LaPt<sub>4</sub>Al<sub>3</sub> in R-3m, aluminum-site tin (Sn<sub>Al</sub>) (8-fold site), 1 in 21
functional: HSE06
substitution energy: 2.3 eV

ZrAl2Si in I4/mmm
functional: PBEsol
ΔH<sub>f</sub>: -0.5 eV atom⁻¹

Sc<sub>4</sub>RhPt<sub>2</sub>Pd in R-3m, neutral scandium-on-palladium antisite (Sc<sub>Pd</sub>), 32-atom cell
functional: r²SCAN
DOS within ~0.4 eV of E<sub>F</sub>: 0.720 states/eV per atom

Ti<sub>6</sub>ZnTe<sub>2</sub> in P-62m, (10-10) surface plane, 18.3 Å film
functional: r2SCAN+rVV10+SOC
DOS within ~0.2 eV of E<sub>F</sub>: 0.956 states/eV per atom